Si, Se–vacancy pair (SeSi–VSi), q = -1, S = 1/2, approximate Cs symmetry by PBEsol on HSE06 geometries (remark: not a gapped ground state in this method; sensitive to the k-mesh) => net spin on all the Se atoms 0.01 electrons, net spin on all the Si atoms 0.99 electrons